Q: What does GGA-PBEsol give for K4Na2PSb (P-6m2)?
A: The formation energy is -0.35 eV per atom.

Task: estimate the MACE-MPA-0 (machine-learned potential) result for TiRuAl (Cmcm).
Answer: formation energy -0.57 eV per atom

Q: What does GGA-PBEsol give for Pt5Zn (P4/mmm)?
A: The formation energy is -0.18 eV per atom.

Task: estimate the MS1 result for HfPdSi (Pnma) (remark: doubtful: it includes the strain energy of another functional's geometry).
Answer: formation energy -0.95 eV per atom

Task: estimate the r2SCAN+rVV10 result for AgBO2 (C2/c).
Answer: formation energy -1.65 eV per atom

Task: estimate the HSE result for InAl7N5As2P (Pm).
Answer: formation energy -0.64 eV per atom

Task: estimate the RPA@r2SCAN result for LiAl2NbO6 (R3).
Answer: formation energy -2.96 eV per atom

Task: estimate the RPA@PBEsol result for IrPt (P4/nmm) (remark: doubtful: it includes the strain energy of another functional's geometry).
Answer: formation energy 0.03 eV per atom

Q: What does HSE give for Zr2W3N5 (P-6m2) (remark: doubtful: it includes the strain energy of another functional's geometry)?
A: The formation energy is -0.74 eV per atom.

Task: estimate the HSE result for La2GaAl2Ge (P-6m2) (remark: doubtful: it includes the strain energy of another functional's geometry).
Answer: formation energy -0.77 eV per atom

Q: What does HSE give for AgAl4 (I4/m) (remark: doubtful: it includes the strain energy of another functional's geometry)?
A: The formation energy is 0.03 eV per atom.

Q: What does HSE give for ZrZn6 (Fm-3m) (remark: doubtful: it includes the strain energy of another functional's geometry)?
A: The formation energy is 0.05 eV per atom.